Simulation summary

interstitially dissolved B in the subsurface region of TiSi(210) terminated by Si and Ti (axes b < c < a, 1.0 B atoms/nm², most stable site 2.15 to 4.3 Å deep) was studied in rev-vdW-DF2, where its maximum host-atom displacement equals 0.34 Å and its host strain energy E_strain equals 0.61 eV. Within rev-vdW-DF2, interstitially dissolved F in the subsurface region of NiSi(010) terminated by Ni and Si (in the b < a < c setting, the most weakly bound of 3 F adatoms per cell (5.2 nm⁻²), in its most stable site 2.15 to 4.3 Å beneath the surface, the others remaining adsorbed) is found to have a maximum host-atom displacement induced by all F atoms in the cell of 1.06 Å and a host deformation energy E_def (per cell, all F atoms combined) of 3.20 eV. Within rev-vdW-DF2, the transition state for diffusion of F into the Si-terminated hexagonal MoSi2(10-11) surface (most weakly held atom of an adsorbed F layer, 9.8 atoms per nm² (7 per cell), remainder left on the surface, between the shallow (≤ 2.15 Å) and deeper (2.15–4.3 Å) minima, both lowest-energy sites) is found to have a maximum host-atom displacement induced by all F atoms in the cell of 1.54 Å and a host deformation energy E_def (per cell, all F atoms combined) of 5.40 eV. the transition state for diffusion of P into the Cu(100) surface (1.7 P atoms/nm², between its most stable site on the surface and that 2.15 to 4.3 Å deep) was studied in rev-vdW-DF2 (remark: the saddle leads to a state with a displaced host atom), where its maximum host-atom displacement equals 0.52 Å and its host strain energy E_strain equals 2.19 eV. Within rev-vdW-DF2, adsorbed Cl on the (111) surface of ferromagnetic Ni (most favorable site, 2.1 Cl atoms nm⁻²) is found to have a maximum host-atom displacement of 0.07 Å and a host strain energy E_strain of 0.07 eV. Within rev-vdW-DF2, atomic N on the Si/Ti-terminated C54-TiSi2(131) surface (axes a < b < c, the most weakly bound atom of an adsorbed layer of 5.4 N atoms/nm² (4 per cell), with the others left on the surface, most stable site) is found to have a maximum host-atom displacement induced by all N atoms in the cell of 0.38 Å and a host deformation energy E_def (per cell, all N atoms combined) of 1.11 eV. Within rev-vdW-DF2, the transition state for C penetration into the Ti(0001) surface (1.9 C atoms per nm², between the lowest-energy surface and subsurface (depth ≤ 2.15 Å) sites) (remark: magnetic, but relaxed without spin) is found to have a maximum host-atom displacement of 0.72 Å and a host strain energy E_strain of 0.83 eV. the saddle point for F diffusing into stepped Ir(211) (most weakly held atom of an adsorbed F layer, 9.6 atoms per nm² (7 per cell), remainder left on the surface, between the shallow (≤ 2.15 Å) and deeper (2.15–4.3 Å) minima, both lowest-energy sites) was studied in rev-vdW-DF2 (remark: the saddle leads to a state with a displaced host atom), where its maximum host-atom displacement induced by all F atoms in the cell equals 0.99 Å and its host deformation energy E_def (per cell, all F atoms combined) equals 4.65 eV. Within rev-vdW-DF2, atomic B on the Rh(100) surface (1.7 B atoms/nm², most stable site) is found to have a maximum host-atom displacement of 0.14 Å and a host strain energy E_strain of 0.31 eV. the transition state for H diffusion into the ferromagnetic Co(0001) surface (most weakly held atom of an adsorbed H layer, 10.5 atoms per nm² (5 per cell), remainder left on the surface, between the shallow (≤ 2.15 Å) and deeper (2.15–4.3 Å) minima, both lowest-energy sites) was studied in rev-vdW-DF2, where its maximum host-atom displacement induced by all H atoms in the cell equals 0.29 Å and its host deformation energy E_def (per cell, all H atoms combined) equals 0.41 eV.